{"formula": "Ca4BiTe2I", "sg": "I4/mmm", "case": "silicon substitutional on bismuth, 1 in 4", "xc": "MACE-MPA-0 (machine-learned potential)", "substitution energy [eV]": 1.40}
{"formula": "cubic CaSiO3 perovskite", "sg": "Pm-3m", "case": "Ir substituting for Si, 1 in 7", "xc": "r²SCAN+rVV10", "substitution energy [eV]": 8.21}
{"formula": "PtS", "sg": "P42/m", "case": "antimony substitutional on platinum (site 2 of 3), 1 in 16", "xc": "r²SCAN+rVV10", "substitution energy [eV]": 1.45}
{"formula": "Sc4Pt3Ag", "sg": "R-3m", "case": "titanium substitutional on scandium (8-fold site), 1 in 16", "xc": "DFT (r2SCAN)", "substitution energy [eV]": 0.88}
{"formula": "Pt2Sn3", "sg": "R-3c", "case": "Pb substituting for Sn, 1 in 18", "xc": "hybrid DFT (HSE06)", "substitution energy [eV]": 0.47}
{"formula": "Zr3Pd2Zn", "sg": "P4mm", "case": "gold substitutional on palladium (13-fold site), 1 in 8", "xc": "r²SCAN+SOC", "remark": "doubtful: it includes the strain energy of another functional's geometry", "substitution energy [eV]": 0.19}
{"formula": "NbMoSn2S8", "sg": "Pmm2", "case": "titanium substitutional on tin (site 2 of 2), 1 in 4", "xc": "rVV10", "substitution energy [eV]": -2.84}
{"formula": "Ni5GeSi", "sg": "P4/mmm", "case": "zinc substitutional on germanium, 1 in 4", "xc": "DFT (r2SCAN)", "substitution energy [eV]": 0.82}
{"formula": "A15 V3Pt", "sg": "Pm-3n", "case": "Pb substituting for V, 1 in 24", "xc": "DFT (r2SCAN)", "substitution energy [eV]": 2.14}
{"formula": "M'-YTaO4", "sg": "P2/c", "case": "iridium substitutional on yttrium, 1 in 4", "xc": "PET-MAD-S 1.6 (machine-learned potential)", "substitution energy [eV]": 10.16}
{"formula": "MgO2", "sg": "Pa-3", "case": "Be substituting for Mg, 1 in 16", "xc": "r²SCAN+rVV10", "remark": "doubtful: it includes the strain energy of another functional's geometry", "substitution energy [eV]": 1.68}
{"formula": "beta-InSe", "sg": "P63/mmc", "case": "titanium substitutional on indium, 1 in 16", "xc": "rev-vdW-DF2", "substitution energy [eV]": 0.12}
{"formula": "fergusonite LuTaO4", "sg": "C2/c", "case": "gold substitutional on tantalum, 1 in 4", "xc": "DFT (r2SCAN)", "substitution energy [eV]": 12.67}
{"formula": "BaSc2ZrO6", "sg": "Pmn21", "case": "yttrium substitutional on barium, 1 in 4", "xc": "hybrid DFT (HSE06)", "substitution energy [eV]": 0.07}
{"formula": "LiNbO3-type ZnSnO3", "case": "ruthenium substitutional on zinc, 1 in 8", "xc": "r²SCAN+D3(BJ)-ATM", "substitution energy [eV]": 3.15}
{"formula": "V2GaC", "sg": "P63/mmc", "case": "Br substituting for C, 1 in 8", "xc": "r²SCAN+D3(BJ)", "substitution energy [eV]": 5.67}